## α-aluminum(III) oxide (R-3c), hafnium-for-aluminum substitution, charge 0, spin 1/2, about C3 symmetry, nucleus: Al with 6 O at 1.85 to 1.99 Å, 5.02 Å from the atom with the most spin, mean of 3 alike
DD-PBE0 on HSE06 geometries results
remark: the isotropic part lacks core polarization
isotropic hyperfine parameter a for ²⁷Al: 3.20 MHz
b(²⁷Al) = (A∥ − A_iso)/2: 0.32 MHz